MoF$_{6}$(ads) → MoF$_{5}$(ads) + F(ads) on Mo(110) at a H precoverage of 10.7 nm⁻², 1.12 nm² cell
functional: optB88-vdW//rev-vdW-DF2
remark: the same calculation in rev-vdW-DF2 missed its lab check on clean surfaces' barriers; a bond is so stretched that an adsorbate may be little more than its pieces; an adsorbed state may be short-lived; a ligand has nearly left the adsorbed molecule; the barrier may be too low, as DFT didn't follow the whole path; no saddle was found on the path
energy of the proposed path's top above the adsorbed reactant: 0.02 eV

MoCl$_{3}$(ads) → MoCl$_{2}$(ads) + Cl(ads) on hexagonal MoSi$_{2}$(10$\bar{1}$1) (Si termination)
functional: optB88-vdW//rev-vdW-DF2
remark: the same calculation in rev-vdW-DF2 missed its lab check; the surface itself rearranges; no saddle, as the path falls straight to the products
energy of the proposed path's top above the adsorbed reactant: 0.30 eV